At the HISS level, a Hg-for-Zn substitution (Hg_Zn) in ecandrewsite (zinc metatitanate) (1 in 8) shows a calculated widest gap near the Fermi level of 5.266 eV and a calculated gap between filled and empty levels of 5.266 eV. In the lab, undoped ZnTiO3 (R-3) shows a band gap of 3.06 eV.
According to HSE06, the (100) face of Cd1 Hg4 S1 Te4 (Imm2) (4.5 Å film) has an electron affinity of 3.52 eV.
According to LDA, a neutral vacancy on the O sublattice (V_O) (next to 2 Ti) in O9 Sr3 Ta1 Ti2 (P-3m1) (30-atom cell, from the pure elements) (remark: doubtful: it includes the strain energy of another functional's geometry) has a defect formation energy of 6.82 eV.
At the r²SCAN-L level, a neutral vacancy on the Y sublattice (V_Y) in Mg8 Y1 Zn4 (C2/m) (52-atom cell) shows a density of states within about 0.4 eV of the Fermi level of 0.366 states/eV per atom.
At the LDA level, the (101) surface of ScMo2Al4 (I4/mmm) (4.1 Å film) shows a density of states within about 0.2 eV of the Fermi level of 0.855 states/eV per atom.
At the N12 level, Se2 Te1 Zn3 (I-4m2) (remark: doubtful: it includes the strain energy of another functional's geometry) shows an energy of formation of -0.54 eV per atom.
According to r²SCAN, Al2 Sc1 (P63/mmc) has a density of states within about 0.4 eV of the Fermi level of 0.545 states/eV per atom.
At the HSE06 level, the (11-20) face of Au1 La1 O1 (R-3m) (4.1 Å film) shows an electron affinity of 2.44 eV.
According to r²SCAN, the (10-10) face of C1 Ga1 Mn1 Ti1 (P63mc) (10.2 Å film) (remark: doubtful: the cell isn't fully relaxed) has a work function of 3.74 eV.
According to r²SCAN, the (100) face of Ir1 P1 Zr1 (Pnma) (6.5 Å film) has a density of states within about 0.2 eV of the Fermi level of 0.364 states/eV per atom.
According to PBEsol, a Sn-for-Bi substitution (Sn_Bi) in Bi1 Cu2 O4 (C2/c) (1 in 4) (remark: doubtful: it relaxed to a cell whose proportions differ from the given one's by over 8%) has a substitution energy of -0.83 eV.
According to PBEsol, a (100) thin film of Cu1 La1 Ni1 Si2 (about 8 Å thick (on the ordered crystal's own axes), with Zn for the outermost Cu) has a mean distance to the nearest neighbour of 2.491 Å, a height between the outermost atoms of 6.278 Å and a distance from a replaced site to the nearest atom of the rest of the film of 2.406 Å.